First-principles data

DFT (r2SCAN) predicts that SnPt2Se6 in P-31m has a mean electron mass of 0.60 electron masses.
hybrid DFT (HSE06) predicts that monoclinic Si2C3 in Cm has a calculated band gap of 1.6 eV.